First-principles data

Q: What does RPA@PBEsol//r2SCAN+rVV10 give for AlMe2Cl adsorbed on amorphous SiO2 with 2.1 OSiMe3 and 2.1 OH per nm² (non-dissociative adsorption, θ = 0.69 nm⁻²) (remark: not checked against measurements; distant slab atoms move, so it may depend on the cell's size; one small patch, and a learned potential made the glass; counts from the monomer, though the vapour can be largely dimers; the surface is metastable, as it has a lower form)?
A: The E_ads (negative for stable adsorption) is -1.16 eV.